- Pb2 Po1 S1(11-23) surface (#166): r²SCAN+rVV10 surface energy σ 0.4 J/m²
- Li1 Te4 Ti2(01-12) surface (#166): r²SCAN+rVV10 surface energy σ 0.4 J/m²
- Ce1 Mg1 N3 Sc1(010) surface (#44): DFT-r2SCAN surface energy σ 1.2 J/m²
- Nb2V4O9 (P1), (11-3) surface: DFT-r2SCAN surface energy σ 1.4 J/m²